| Crystal | Symmetry | Case | Method | Remark | Result |
|---|---|---|---|---|---|
| UVC2 | Pnma | - | PBEsol+SOC | doubtful: the average over energy may be far from the value at the Fermi level itself, and can even change the other way | density of states within about 0.4 eV of the Fermi energy 1.125 states/eV per atom |
| Sr6AgIn | C2/m, #12 | neutral indium antisite on the strontium site (In_Sr) (13-fold site), 32-atom supercell | HSE06 hybrid DFT | - | density of states within about 0.4 eV of the Fermi energy 0.784 states/eV per atom |
| SnSi4C | Cm, #8 | neutral tin vacancy defect (Vac_Sn) (next to 4 Si), 36-atom supercell | DFT-LDA | - | density of states within about 0.4 eV of the Fermi energy 0.223 states/eV per atom |
| Y2AgGe2 | P4/mbm, #127 | silicon replacing germanium (Si_Ge), 1 in every 12 substituted | r2SCAN meta-GGA | - | density of states within about 0.4 eV of the Fermi energy 0.404 states/eV per atom |
| Hf3MnN | Cmcm, #63 | - | r2SCAN+rVV10 | - | density of states within about 0.4 eV of the Fermi energy 0.787 states/eV per atom |
| Ti8CuNi2Pt | I4/mmm, #139 | - | HSE12s | - | density of states within about 0.4 eV of the Fermi energy 0.584 states/eV per atom; ΔE_mix vs. P4/mmm Ti4NiPt and P4/mmm Ti4CuNi -9.803 meV per atom |
| Zr8NO3 | C2/m, #12 | neutral zirconium vacancy defect (Vac_Zr) (site 1 of 3), 36-atom supercell | r2SCAN+D3(BJ)-ATM | - | density of states within about 0.4 eV of the Fermi energy 0.498 states/eV per atom |
| SrPdSi3 | Fmm2, #42 | - | GGA-PBEsol | - | density of states within about 0.4 eV of the Fermi energy 0.310 states/eV per atom |
| Sr2SnSb2 | P4/mbm, #127 | neutral antimony antisite on the tin site (Sb_Sn), 30-atom supercell | HSE06 hybrid DFT | - | density of states within about 0.4 eV of the Fermi energy 0.462 states/eV per atom |
| ScTaRuIr | F-43m, #216 | zirconium replacing tantalum (Zr_Ta), 1 in every 8 substituted | r2SCAN+SOC | - | density of states within about 0.4 eV of the Fermi energy 0.763 states/eV per atom |
| TaRuRh2 | P4/mmm, #123 | - | HSE06 hybrid DFT | - | density of states within about 0.4 eV of the Fermi energy 0.495 states/eV per atom |
| Au7Cd3 | C2/m, #12 | - | GGA-PBEsol | - | density of states within about 0.4 eV of the Fermi energy 0.285 states/eV per atom |